| formula | space group | system | theory | remark | result |
|---|---|---|---|---|---|
| BaPtSn₂Zn | #129 | - | DFT (r2SCAN) | - | field gradient Vzz (Pt) -8.02 ×10²¹ V/m²; field gradient's asymmetry (Pt) 0.00 |
| Ir₄Si₄Sr₃ | #217 | - | DFT (r2SCAN) | - | quadrupole coupling size (Ir) 109 MHz; highest NQR line (Ir) 54.4 MHz |
| AuPd₆Sn₂ | #12 | 197Au nuclear gamma resonance (NGR) spectrum | DFT (r2SCAN) | - | quadrupole splitting (Au) -0.31 mm/s; field gradient Vzz (Au) -2.71 ×10²¹ V/m²; field gradient's asymmetry (Au) 0.75 |
| AuCu₂F₈ | #2 | - | r2SCAN+U+rVV10 | - | states at Fermi level 0.65 per eV per atom; unenhanced Sommerfeld coefficient 16.8 mJ/(mol K²) |
| Ag₂AuF₆ | #14 | 197Au nuclear gamma resonance (NGR) spectrum | DFT (r2SCAN) | - | quadrupole splitting (Au) -1.78 mm/s; field gradient Vzz (Au) -16.5 ×10²¹ V/m²; field gradient's asymmetry (Au) 0.33 |
| MgSiAs₂(001) [I4̄2d]/AlInP₂(001) [P4̄m2] [zincblende (100)] heterointerface, coincidence cell 3 | - | - | r2SCAN+rVV10 with HSE06 band edges | not checked against measurements | conduction offset (film less substrate) -0.06 eV |
| LaMn3Ga4O12 | Im-3 | at 300 K | r2SCAN+U | - | lattice thermal conductivity 11 W/(m K); isotopically pure lattice thermal conductivity 11 W/(m K); lattice thermal conductivity in 100 nm grains 5.6 W/(m K); lattice thermal diffusivity 3.5 mm²/s; isochoric heat capacity 3.09 MJ/(m³ K); heat capacity weighted anharmonic linewidth percent of frequency 1.8 |
| Al₄AuBa₂Pt | #38 | - | DFT (r2SCAN) | - | field gradient Vzz (Pt) 18.0 ×10²¹ V/m²; field gradient's asymmetry (Pt) 0.57; field gradient Vzz (Au) 17.0 ×10²¹ V/m²; field gradient's asymmetry (Au) 0.40; quadrupole coupling size (Au) 224 MHz; highest NQR line (Au) 115 MHz |
| AuO₄S | #2 | at T = 300 K | r2SCAN+rVV10 | - | frequency below which heat is carried (90%) 195 cm-1 |
| BaO₂₁V₈ | #2 | La_Ba defect, at the allowed chemical potentials that minimize its formation energy | r2SCAN with HSE06 band edges | further charges may be stable | formation energy with Fermi level at valence band top (charge +1) -1.07 eV; formation energy with Fermi level at valence band top (charge 0) 1.30 eV |
| Ti₃₃.₃₃O₆₆.₆₇ glass | - | Bᵢ defect, site-averaged, EF at the VBM, referenced to α-rhombohedral B | DFT (r2SCAN) | the same calculation in HSE06 failed its lab check; a learned potential made the glass | formation energy (charge +3) -8.81 eV; formation energy (charge +2) -6.11 eV; formation energy (charge +1) -3.27 eV |
| C2H2BrN3Zn | P21/c | holes | HSE06 + SOC | The holes are so heavy that they may hop rather than move in bands, which the calculation assumes | highest power factor over relaxation time (300 K) 4.9 ×10¹⁰ W/(m K² s); highest power factor over relaxation time (600 K) 4.3 ×10¹⁰ W/(m K² s); highest power factor over relaxation time (900 K) 3.8 ×10¹⁰ W/(m K² s) |
| BiInNi₂Zr₂ | #122 | - | GW (G0W0@r2SCAN) | - | calculated least direct gap 0.62 eV; calculated band gap with spin-orbit coupling 0.62 eV; calculated least direct gap with spin-orbit coupling 0.62 eV |
| PuNCl | R-3m | - | r2SCAN+rVV10 | - | formation energy -1.97 eV/atom |
| Ag₂Ba₆O | #7 | - | DFT (r2SCAN) | - | formation energy -0.70 eV/atom |
| ZrTi6Mo2 | P-3m1 | - | r2SCAN + SOC | - | magnetic anisotropy constant -0.0089 MJ/m³; magnetic anisotropy energy -0.0022 meV per magnetic atom |
| MgO₁₆P₄Sn₂Sr₂Zn₂ | #1 | - | r2SCAN shifted to the HSE06 gap | - | Abbe number 4.6 |
| Hf₁₂.₅Al₂₅O₆₂.₅ glass | - | Cr_Al defect | hybrid DFT (HSE06) | this method failed its lab check; a learned potential made the glass | standard deviation over sites of the transition level above valence band (+3/+2) 0.38 eV; standard deviation over sites of the transition level above valence band (+3/+1) 0.27 eV |
| Al₉Ir₂ | #14 | 193Ir nuclear gamma resonance (NGR) spectrum | DFT (r2SCAN) | - | quadrupole splitting (Ir) 0.93 mm/s; field gradient Vzz (Ir) 5.61 ×10²¹ V/m²; field gradient's asymmetry (Ir) 0.71 |
| antifluorite Cl₆K₂Re | - | - | r2SCAN + SOC | - | magnetic anisotropy constant 0.23 MJ/m³; magnetic anisotropy energy 0.33 meV per magnetic atom |
| BaCaOsO6 | P312 | 189Os Mössbauer spectrum | DFT (r2SCAN) | - | quadrupole coupling (Os) -0.96 mm/s; field gradient Vzz (Os) -1.35 ×10²¹ V/m²; field gradient's asymmetry (Os) 0.00 |
| BaAl(BO3)F2 | P-62c | V on Al's site | DD-RSH-CAM | - | transition level below conduction band (-1/-2) 0.32 eV |
| SrPt4In | F-43m | - | DFT (r2SCAN) | - | field gradient Vzz (Pt) -26.3 ×10²¹ V/m²; field gradient's asymmetry (Pt) 0.00 |
| Mn₆PtRh | #123 | - | DFT (r2SCAN) | - | field gradient Vzz (Pt) -13.0 ×10²¹ V/m²; field gradient's asymmetry (Pt) 0.10 |